DFT results

compound & symmetry & functional & electronic density of states near the Fermi level (within about 0.4 eV) [states/eV per atom] \\
\hline
tetragonal PbSnGe₂ & P-4m2 & AM05 & 0.139 \\